Calculated properties

MgV2O6 (Pbcn)
functional: r2SCAN+U
mass per unit volume: 3.08 g cm⁻³
formation energy with respect to competing phases: 8 meV/atom

SrBi₂O₄ (Pbam, #55)
functional: r2SCAN+rVV10
mass per unit volume: 6.74 g cm⁻³
E_coh per atom: 4.43 eV/atom
expt.: SrBi2O4 (C2/m): density = 7.392 g/cm³ (from XRD lattice parameters)

LiLuTe₂ (P3̄m1, #164)
functional: r2SCAN
mass per unit volume: 6.54 g cm⁻³
formation energy with respect to competing phases: -39 meV/atom
E_coh per atom: 4.07 eV/atom

Cs₂KB₆O₁₀Br (Cm, #8)
functional: r2SCAN
mass per unit volume: 3.58 g cm⁻³
formation energy with respect to competing phases: 26 meV/atom
E_coh per atom: 5.97 eV/atom

MnHf₂₉N₄₀ (Cm, #8)
functional: r2SCAN
mass per unit volume: 10.54 g cm⁻³
formation energy with respect to competing phases: 15 meV/atom
E_coh per atom: 7.23 eV/atom

Pt₂AgHg₂ (I4/mmm, #139)
functional: PBEsol
mass per unit volume: 17.08 g cm⁻³
Fermi-level density of states: 0.32 per eV per atom

MgHf₄Nb₆Sn₄C₈ (P2/m, #10)
functional: r2SCAN
mass per unit volume: 8.72 g cm⁻³
E_coh per atom: 6.74 eV/atom
Fermi-level density of states: 0.211 per eV per atom

Na2CaSiO4 (P213)
functional: r2SCAN
mass per unit volume: 2.89 g cm⁻³
formation energy with respect to competing phases: 65 meV/atom
E_coh per atom: 5.20 eV/atom
expt.: density = 2.79 g/cm³ (isometric)

ScRu2Al2 (I4/mmm)
functional: r2SCAN
mass per unit volume: 6.71 g cm⁻³
formation energy with respect to competing phases: -11 meV/atom
E_coh per atom: 5.48 eV/atom
Fermi-level density of states: 0.43 per eV per atom

Sc₃SbTe₃ (P3̄, #147)
functional: r2SCAN+rVV10
mass per unit volume: 5.34 g cm⁻³
formation energy with respect to competing phases: 4 meV/atom
E_coh per atom: 4.63 eV/atom
Fermi-level density of states: 0.09 per eV per atom

Ti₃PtC₂ (P6₃/mmc, #194)
functional: PBEsol
mass per unit volume: 8.46 g cm⁻³
formation energy with respect to competing phases: 34 meV/atom
Fermi-level density of states: 0.61 per eV per atom

cubic indium germanate
functional: r2SCAN
mass per unit volume: 7.00 g cm⁻³
formation energy with respect to competing phases: -8 meV/atom
E_coh per atom: 4.79 eV/atom